Computed values

Crystal  Space group  System  Method  Remark  Result
Ge₂Si  #156  (0001)-plane biaxial strain: -0.75%  HSE06  -  computed lowest direct band-gap energy E_dir 1.628 eV
Ti₃HfP₄  #221  -  PET-OMAD-S (machine-learned potential)  without LO-TO splitting  highest-frequency Γ mode without LO–TO splitting 414 cm⁻¹
CsRb2KH4  P4/mmm  -  PET-OMAD-S (machine-learned potential)  -  formation energy per atom -0.18 eV per atom
Ga₄In₂As₃Sb₃  #156  -  LDA  doubtful: it includes the strain energy of another functional's geometry  formation energy per atom -0.16 eV per atom